DFT results

Sm5Ag11In4 intermetallic (space group No. 87) by DFT (r2SCAN) -> atomic volume 21.6 Å³ per atom
Tl4WO5 (space group I4) by DFT (r2SCAN) -> atomic volume 18.2 Å³ per atom
Al4CCsScSe4Te2 (space group No. 119) by DFT (r2SCAN) -> atomic volume 25.1 Å³ per atom
Y2ZrO5 (yttrium zirconium oxide) (space group No. 63) by DFT (r2SCAN) -> atomic volume 15.7 Å³ per atom
ordered InTe0.75Se0.25 (space group No. 13) by r2SCAN+rVV10 -> atomic volume 28.4 Å³ per atom
NbAlSb (niobium aluminum antimonide) (space group No. 129) by r2SCAN+rVV10 -> atomic volume 19.5 Å³ per atom
BiO3Sb (space group No. 74) by DFT (r2SCAN) -> atomic volume 17.9 Å³ per atom
LaIr3 intermetallic (space group No. 166) by DFT (r2SCAN) -> atomic volume 18.5 Å³ per atom
Mg4V2O9 (magnesium vanadium oxide) (space group No. 165) by DFT (r2SCAN) -> atomic volume 9.9 Å³ per atom
NiO28PTi7V7 (space group No. 1) by hybrid DFT (HSE06) -> atomic volume 12.0 Å³ per atom
PtMo2O8 (platinum molybdenum oxide) (space group No. 147) by hybrid DFT (HSE06) -> atomic volume 16.4 Å³ per atom
CrTi2N3 (chromium titanium nitride) (space group No. 129) by DFT (r2SCAN) -> atomic volume 9.3 Å³ per atom
Sb9Te4 (space group No. 166) by optB88-vdW -> atomic volume 32.5 Å³ per atom
Ca11F72LaPd11Y (space group No. 1) by DFT (r2SCAN) -> atomic volume 14.2 Å³ per atom
AcB2CNi2 (space group No. 139) by DFT (r2SCAN) -> atomic volume 12.3 Å³ per atom
ordered W0.75Mo0.25O3 (space group No. 2), spin polarization neglected by r2SCAN+U+rVV10 -> atomic volume 12.7 Å³ per atom
OPt2S (space group No. 115) by hybrid DFT (HSE06) -> atomic volume 15.4 Å³ per atom
NbGaGe (niobium gallium germanide) (space group No. 63) by PBE0 -> atomic volume 16.1 Å³ per atom
Pt4Ge (space group P3m1) by r2SCAN+rVV10 -> atomic volume 15.3 Å³ per atom
Co2Pt3 (space group I4/mmm) by DFT (r2SCAN) -> atomic volume 13.8 Å³ per atom
Ni3Si (trinickel silicide) (space group No. 221) by DFT (r2SCAN) -> atomic volume 10.4 Å³ per atom
PdTi39N40 (palladium titanium nitride) (space group No. 8) by DFT (r2SCAN) -> atomic volume 9.5 Å³ per atom
pyrochlore O7Pb2Re2 by DFT (r2SCAN) -> atomic volume 13.3 Å³ per atom
K2MoSi3O9 (space group P-1) by r2SCAN+U -> atomic volume 13.7 Å³ per atom